According to r²SCAN-D4/SMD//B3LYP-D4, aqueous Hf-O scission with H<sub>2</sub>O<sub>2</sub> as the etching species (no O-O cleavage, Hf(OH)<sub>3</sub>-OHf(OH)<sub>3</sub> cluster for HfO<sub>2</sub>) (1 M etchant, 3 more waters treated explicitly, bond from the metal to the incoming group forms first) (remark: this method missed its lab check; the change with temperature is unreliable; the metal has fewer neighbors than in many solids, so may react far more easily than its film; the metal may hold too few waters; ωB97M-V's barriers on metals are below measured ones; forms with a further bridge, which can be much lower, were left out) has a log₁₀(k<sub>TST</sub>/s⁻¹) per bond (80 °C, [etchant] = 1 M) of 5.2.
At the LC-ωPBE-D3(BJ)/SMD//B3LYP-D4 level, HF<sub>2</sub>⁻-mediated Ti–O bond scission in the TiO<sub>2</sub> model cluster TiF<sub>3</sub>-OTi(OH)<sub>3</sub> in water (1 M etchant, 3 more waters treated explicitly, bond from the metal to the incoming group forms first) (remark: this method missed its lab check; the change with temperature is unreliable; the metal has fewer neighbors than in many solids, so may react far more easily than its film; the metal may hold too few waters; ωB97M-V's barriers on metals are below measured ones; forms with a further bridge, which can be much lower, were left out) shows a log₁₀(k<sub>TST</sub>/s⁻¹) per bond (80 °C, [etchant] = 1 M) of 4.0.
At the LC-ωPBE-D3(BJ)/SMD//B3LYP-D4 level, the reaction of HF<sub>2</sub>⁻ with Si(OH)<sub>3</sub>-C<sub>6</sub>H<sub>5</sub> in water that breaks the Si-C bond (cluster model of an as-made or post-plasma low-k film) (1 M etchant, 3 more waters treated explicitly, associative channel) (remark: this method missed its lab check; the change with temperature is unreliable) shows a log₁₀(k<sub>TST</sub>/s⁻¹) per bond (80 °C, [etchant] = 1 M) of -7.4.
At the LC-ωPBE-D3(BJ)/SMD//B3LYP-D4 level, the aqueous cleavage of the Si-O bond of Si(OH)3-OH by H3PO4 (no further explicit waters, etchant at 1 mol/L, associative path) (remark: this method missed its lab check; the change with temperature is unreliable) shows a log₁₀(k<sub>TST</sub>/s⁻¹) per bond (80 °C, [etchant] = 1 M) of 3.1 and a log₁₀(k<sub>TST</sub>/s⁻¹) per bond (160 °C, [etchant] = 1 M) of 3.3.